Simulation summary

r²SCAN+rVV10 gives Rb$_2$TeS$_4$ (C2/m, #12) a Rb 4p electron count per atom (filled states) of 6.0, a band center ε_4p − E$_{VBM}$ of occupied Rb states of -10.77 eV, a Te 5s electron count per atom (filled states) of 1.9, a band center ε_5s − E$_{VBM}$ of occupied Te states of -10.58 eV, a Te 5p electron count per atom (filled states) of 3.7 and a band center ε_5p − E$_{VBM}$ of occupied Te states of -2.77 eV.
r²SCAN predicts that TlLu2CuS4 (Cmcm) has a Cu 3d electron count per atom (filled states) of 9.7, a band center ε_3d − E$_{VBM}$ of occupied Cu states of -2.17 eV, a S 3p electron count per atom (filled states) of 4.8 and a band center ε_3p − E$_{VBM}$ of occupied S states of -3.42 eV.
r²SCAN gives Zr$_2$FeIr$_2$CuAl$_2$ (P$\bar{4}$m2, #115) a Zr 4d electron count per atom (filled states) of 3.2, an occupied Zr 4d band center relative to the Fermi level of -2.96 eV, a Fe 3d electron count per atom (filled states) of 6.8, an occupied Fe 3d band center relative to the Fermi level of -2.05 eV, an Ir 5d electron count per atom (filled states) of 8.0 and an occupied Ir 5d band center relative to the Fermi level of -3.23 eV.
r²SCAN gives CoCuGa2 (P4/mmm) a Co 3d electron count per atom (filled states) of 8.0, an occupied Co 3d band center relative to the Fermi level of -2.00 eV, a Cu 3d electron count per atom (filled states) of 9.7, an occupied Cu 3d band center relative to the Fermi level of -3.97 eV, a Ga 4s electron count per atom (filled states) of 1.1 and an occupied Ga 4s band center relative to the Fermi level of -7.78 eV.
r²SCAN predicts that Tl$_3$Pu$_2$TiS$_6$ (C2/m, #12) has a Tl 6s electron count per atom (filled states) of 1.8, a band center ε_6s − E$_{VBM}$ of occupied Tl states of -5.45 eV, a Tl 6p electron count per atom (filled states) of 0.9, a Pu 6d electron count per atom (filled states) of 2.0, a Pu 5f electron count per atom (filled states) of 5.3 and a band center ε_5f − E$_{VBM}$ of occupied Pu states of -0.95 eV.
r²SCAN gives HfZr$_2$Ni$_4$Ge$_4$ (Immm, #71) a Ge 4s electron count per atom (filled states) of 1.3, an occupied Ge 4s band center relative to the Fermi level of -9.74 eV, a Ge 4p electron count per atom (filled states) of 3.2 and an occupied Ge 4p band center relative to the Fermi level of -3.87 eV.
r²SCAN predicts that Ca$_3$In$_2$P$_4$ (Pnnm, #58) has an In 5s electron count per atom (filled states) of 1.0, a band center ε_5s − E$_{VBM}$ of occupied In states of -6.52 eV, an In 5p electron count per atom (filled states) of 1.8, a P 3p electron count per atom (filled states) of 4.4 and a band center ε_3p − E$_{VBM}$ of occupied P states of -2.13 eV.
r²SCAN gives YPd$_5$Ga$_7$ (Imm2, #44) an Y 4d electron count per atom (filled states) of 2.0, an occupied Y 4d band center relative to the Fermi level of -2.72 eV, a Pd 4d electron count per atom (filled states) of 9.2, an occupied Pd 4d band center relative to the Fermi level of -3.62 eV, a Ga 4s electron count per atom (filled states) of 1.1 and an occupied Ga 4s band center relative to the Fermi level of -6.66 eV.
r²SCAN+rVV10 predicts that Ag$_2$HgGeSe$_2$S$_2$ (Fmm2, #42) has an Ag 4d electron count per atom (filled states) of 9.8, a band center ε_4d − E$_{VBM}$ of occupied Ag states of -3.37 eV, a Hg 5d electron count per atom (filled states) of 10, a band center ε_5d − E$_{VBM}$ of occupied Hg states of -6.90 eV, a Ge 4s electron count per atom (filled states) of 1.3 and a band center ε_4s − E$_{VBM}$ of occupied Ge states of -10.41 eV.
r²SCAN gives tin(IV) selenite (Sn(SeO$_3$)$_2$) (P2$_1$/c, #14) an O 2p electron count per atom (filled states) of 4.9 and a band center ε_2p − E$_{VBM}$ of occupied O states of -2.54 eV.
r²SCAN predicts that Sr$_2$Pt$_3$AuSn$_4$ (P$\bar{4}$m2, #115) has a Sn 5p electron count per atom (filled states) of 3.0 and an occupied Sn 5p band center relative to the Fermi level of -3.24 eV.
r²SCAN gives Sr2InGa2 (C2/m) a Ga 4p electron count per atom (filled states) of 2.7 and an occupied Ga 4p band center relative to the Fermi level of -1.70 eV.
r²SCAN predicts that Bi$_2$ZnO$_6$ (P$\bar{3}$1m, #162) has an O 2p electron count per atom (filled states) of 5.0 and a band center ε_2p − E$_{VBM}$ of occupied O states of -2.10 eV.
r²SCAN predicts that MgGa$_{12}$Al$_7$ (R$\bar{3}$, #148) has a Ga 4s electron count per atom (filled states) of 1.2, an occupied Ga 4s band center relative to the Fermi level of -5.58 eV, a Ga 4p electron count per atom (filled states) of 1.9, an occupied Ga 4p band center relative to the Fermi level of -3.97 eV, an Al 3p electron count per atom (filled states) of 2.0 and an occupied Al 3p band center relative to the Fermi level of -4.54 eV.
r²SCAN gives Ca$_4$RuIr$_2$ (C2/m, #12) a Ru 4d electron count per atom (filled states) of 7.8, an occupied Ru 4d band center relative to the Fermi level of -2.10 eV, an Ir 5d electron count per atom (filled states) of 8.4 and an occupied Ir 5d band center relative to the Fermi level of -2.88 eV.
r²SCAN+rVV10 predicts that RbGeBr$_2$F (P2$_1$/m, #11) has a Br 4p electron count per atom (filled states) of 5.5, a band center ε_4p − E$_{VBM}$ of occupied Br states of -1.64 eV, a F 2p electron count per atom (filled states) of 5.6 and a band center ε_2p − E$_{VBM}$ of occupied F states of -4.08 eV.
r²SCAN gives RbTl3F6 (P21/c) a Rb 4p electron count per atom (filled states) of 5.9, a band center ε_4p − E$_{VBM}$ of occupied Rb states of -8.13 eV, a Tl 6s electron count per atom (filled states) of 1.4, a band center ε_6s − E$_{VBM}$ of occupied Tl states of -2.43 eV, a Tl 6p electron count per atom (filled states) of 0.5 and a band center ε_6p − E$_{VBM}$ of occupied Tl states of -2.84 eV.
r²SCAN gives Y$_6$Rh$_2$C (P2$_1$/c, #14) an Y 4d electron count per atom (filled states) of 1.9, an occupied Y 4d band center relative to the Fermi level of -1.83 eV, a Rh 4d electron count per atom (filled states) of 8.4, an occupied Rh 4d band center relative to the Fermi level of -2.51 eV, a C 2p electron count per atom (filled states) of 3.4 and an occupied C 2p band center relative to the Fermi level of -2.15 eV.
r²SCAN gives HfTaZn4 (F-43m) a Hf 5d electron count per atom (filled states) of 3.7, an occupied Hf 5d band center relative to the Fermi level of -1.91 eV, a Ta 5d electron count per atom (filled states) of 4.5, an occupied Ta 5d band center relative to the Fermi level of -1.60 eV, a Zn 3d electron count per atom (filled states) of 9.9 and an occupied Zn 3d band center relative to the Fermi level of -7.48 eV.
r²SCAN gives Y$_3$Au$_4$Si$_4$ (Immm, #71) an Y 4d electron count per atom (filled states) of 2.1, an occupied Y 4d band center relative to the Fermi level of -2.60 eV, an Au 5d electron count per atom (filled states) of 9.5, an occupied Au 5d band center relative to the Fermi level of -5.71 eV, a Si 3p electron count per atom (filled states) of 3.2 and an occupied Si 3p band center relative to the Fermi level of -3.54 eV.
r²SCAN predicts that ScNiRuZn (Pmmm) has a Sc 3d electron count per atom (filled states) of 2.0, an occupied Sc 3d band center relative to the Fermi level of -2.33 eV, a Ni 3d electron count per atom (filled states) of 9.0, an occupied Ni 3d band center relative to the Fermi level of -1.61 eV, a Ru 4d electron count per atom (filled states) of 7.8 and an occupied Ru 4d band center relative to the Fermi level of -1.90 eV.
r²SCAN predicts that Cm$_5$Ru$_2$O$_{12}$ (C2/m, #12) has an O 2p electron count per atom (filled states) of 4.8 and a band center ε_2p − E$_{VBM}$ of occupied O states of -3.39 eV.
r²SCAN+U predicts that YAcFe$_2$O$_6$ (Cm, #8) has an Y 4d electron count per atom (filled states) of 1.1, a band center ε_4d − E$_{VBM}$ of occupied Y states of -3.01 eV, a Fe 3d electron count per atom (filled states) of 5.7, a band center ε_3d − E$_{VBM}$ of occupied Fe states of -5.56 eV, an Ac 6d electron count per atom (filled states) of 1.1 and a band center ε_6d − E$_{VBM}$ of occupied Ac states of -3.20 eV.
r²SCAN predicts that Ag$_2$AlSn (P4/mmm, #123) has an Ag 4d electron count per atom (filled states) of 9.8, an occupied Ag 4d band center relative to the Fermi level of -5.52 eV, an Al 3p electron count per atom (filled states) of 2.5, an occupied Al 3p band center relative to the Fermi level of -3.97 eV, a Sn 5s electron count per atom (filled states) of 1.6 and an occupied Sn 5s band center relative to the Fermi level of -7.07 eV.